{"formula": "ordered In1.5Al0.5O3", "sg": "R3", "case": "+1.5% (11-20) biaxial strain", "xc": "HSE06@PBE", "calculated smallest valence-to-conduction band gap at the same k-point [eV]": 3.255}
{"formula": "β-Ge3N4", "sg": "P63/m", "case": "initial structure: P63", "xc": "PBEsol", "calculated smallest valence-to-conduction band gap at the same k-point [eV]": 2.117}
{"formula": "GeSi7", "sg": "R3m", "xc": "LDA", "calculated smallest valence-to-conduction band gap at the same k-point [eV]": 1.381}
{"formula": "AgInSi2O6", "sg": "I-42m", "xc": "r2SCAN", "calculated smallest valence-to-conduction band gap at the same k-point [eV]": 1.756}
{"formula": "WTiO5", "sg": "Pm", "case": "at 7.5 GPa", "xc": "HSE06", "calculated smallest valence-to-conduction band gap at the same k-point [eV]": 2.378}
{"formula": "ordered Ge0.5Si0.5O2", "sg": "Cmmm", "xc": "WC", "calculated smallest valence-to-conduction band gap at the same k-point [eV]": 2.875}
{"formula": "ordered In0.25Ga0.125Al0.625N", "sg": "P3m1", "case": "-1.6% (0001) biaxial strain", "xc": "HSE06@PBE", "calculated smallest valence-to-conduction band gap at the same k-point [eV]": 1.911}
{"formula": "Nb2O5", "sg": "Cmmm", "xc": "PBEsol", "calculated smallest valence-to-conduction band gap at the same k-point [eV]": 2.147, "expt.": "Nb2O5 (orthorhombic, Pbam): band gap = 3.5 eV"}
{"formula": "SnCdCu2O4", "sg": "C2/m", "case": "+2% (001) biaxial strain", "xc": "SCAN", "calculated smallest valence-to-conduction band gap at the same k-point [eV]": 0.500}
{"formula": "HfGeO4", "sg": "P-4m2", "case": "constrained to the HfSnO4 lattice", "xc": "PBE", "calculated smallest valence-to-conduction band gap at the same k-point [eV]": 0.370}
{"formula": "SiGe3", "sg": "P-4m2", "xc": "GFN1-xTB (tight binding)", "calculated smallest valence-to-conduction band gap at the same k-point [eV]": 0.267}
{"formula": "hexagonal-diamond Ge", "sg": "P63/mmc", "case": "+0.5% [11-20] uniaxial strain", "xc": "HSE06", "calculated smallest valence-to-conduction band gap at the same k-point [eV]": 0.216}